Calculated properties

r²SCAN+U gives BiNiCrO5 (P-1) a Ni quadrupolar coupling magnitude of 5.81 MHz, a highest ν_NQR(Ni) of 2.94 MHz, an EFG V_zz (Cr) of -7.21 ×10²¹ V/m², a η_Q(Cr) of 0.36, a Cr quadrupolar coupling magnitude of 26.2 MHz and a highest ν_NQR(Cr) of 13.4 MHz.
r2SCAN predicts that C40 TaGe2 has a Ge quadrupolar coupling magnitude of 44.1 MHz and a highest ν_NQR(Ge) of 7.09 MHz.
r²SCAN+rVV10 predicts that SrBiSb (Cmcm) has a Bi quadrupolar coupling magnitude of 823 MHz, a highest ν_NQR(Bi) of 137 MHz, an EFG V_zz (Sb) of -45.0 ×10²¹ V/m², a η_Q(Sb) of 0.05, a Sb quadrupolar coupling magnitude of 591 MHz and a highest ν_NQR(Sb) of 177 MHz.
r2SCAN predicts that Ca3PtAl3Sn2 (P-62m) has an Al quadrupolar coupling magnitude of 6.77 MHz, a highest ν_NQR(Al) of 1.99 MHz, an EFG V_zz (Sn) of -24.2 ×10²¹ V/m² and a η_Q(Sn) of 0.00.
r2SCAN gives ScPt2B (P6_222) a B quadrupolar coupling magnitude of 1.17 MHz and a highest ν_NQR(B) of 0.587 MHz.
r²SCAN+U gives Cr2UO6 (P-31m) an O quadrupolar coupling magnitude of 3.16 MHz and a highest ν_NQR(O) of 0.908 MHz.
r2SCAN gives Ti2Ni9In (P4/mmm) an In quadrupolar coupling magnitude of 25.3 MHz and a highest ν_NQR(In) of 4.22 MHz.
r2SCAN predicts that Sr2CuTaS5 (Cmc2_1) has a Ta quadrupolar coupling magnitude of 2572 MHz and a highest ν_NQR(Ta) of 551 MHz.
r²SCAN+U+rVV10 gives RbTl3Cr2Cl9 (P-3m1) a Cr quadrupolar coupling magnitude of 20.0 MHz and a highest ν_NQR(Cr) of 10.0 MHz.
r2SCAN predicts that CuInSn (C2/m) has an In quadrupolar coupling magnitude of 167 MHz, a highest ν_NQR(In) of 27.8 MHz, an EFG V_zz (Sn) of -10.1 ×10²¹ V/m² and a η_Q(Sn) of 0.31.
r2SCAN gives LaPdAuSn2 (I-4m2) a Pd quadrupolar coupling magnitude of 25.5 MHz, a highest ν_NQR(Pd) of 7.64 MHz, an EFG V_zz (Sn) of 9.24 ×10²¹ V/m² and a η_Q(Sn) of 0.61.
r2SCAN predicts that La2Ir4InAs3 (P-4m2) has an In quadrupolar coupling magnitude of 292 MHz and a highest ν_NQR(In) of 48.6 MHz.